* β-Si3N4(0001) with NH2 and NH coverages of 6.0 and 6.0 nm⁻², etch step (*N)SiF3 + COF2(g) → *N(COF) + SiF4(g) (COF2 breaking the last Si-N back bond; once the site has reacted with 2 HF; the site also has a dative bond), cell area 1.50 nm²: r2SCAN+rVV10 (remark: the reference surface relaxed to a lower form) pre-reaction highest occupied energy level of the slab with respect to vacuum -5.11 eV, slab LUMO energy vs. vacuum before the reaction step -0.93 eV
* a-SiO2 (1.4 free OH nm⁻²), etch step (*O)2SiF2 + HF(g) + H2O(g) → (*O)SiF3 + *OH + H2O(g) (HF breaking the Si-O back bond, with H2O as the proton's relay; once the site has reacted with 1 HF), site: Si, initial bonds: F 1.58 Å, F 1.58 Å, O 1.59 Å, O 1.61 Å, bond broken: 1.61 Å, cell area: 1.45 nm²: r2SCAN+rVV10 (remark: one patch of a glass that a learned potential made; one site of one small amorphous model; other bonds change too; the surface is metastable, as it has a lower form) E_HOMO − E_vac of the slab (after the step, any gaseous product desorbed) -7.56 eV, lowest unoccupied energy level of the slab relative to vacuum after the reaction step and removal of any gaseous product -1.87 eV, Δμ_⊥ per cell (outward positive, post-step minus pre-step surface, any gas product gone) 0.17 e Å
* Ge(111), with one H on each top Ge atom, etch step (*Ge)2GeH2 + H(g) → (*Ge)GeH3 + *Ge• (H• breaking the Ge-Ge back bond; once the site has reacted with 1 H2), 1.25 nm² cell: r2SCAN+rVV10 (remark: its k-points omit Γ, so the gap may be too wide) pre-reaction highest occupied energy level of the slab with respect to vacuum -4.74 eV, slab LUMO energy vs. vacuum before the reaction step -3.20 eV
* silicon (100) surface in the 2×1 reconstruction with one hydrogen atom at each end of every dimer, etch step (*Si)2(*SiH)SiH + H(g) → (*Si)(*SiH)SiH2 + *Si• (H• breaking the Si-Si back bond; biaxially strained by +2%), cell area 1.23 nm²: r2SCAN+rVV10 (remark: its k-points omit Γ, so the gap may be too wide) pre-reaction highest occupied energy level of the slab with respect to vacuum -5.44 eV, slab LUMO energy vs. vacuum before the reaction step -3.79 eV